First-principles data

Formula, Symmetry, System, Theory, Average nearest-neighbor distance ⟨dNN⟩ [Å], "⟨dNN⟩ (Ta site, 12-fold coordination) [Å]"
tetragonal TaAl3, "I4/mmm, tetragonal", same cell size and shape as NiAl3, PBE, 2.715, 2.722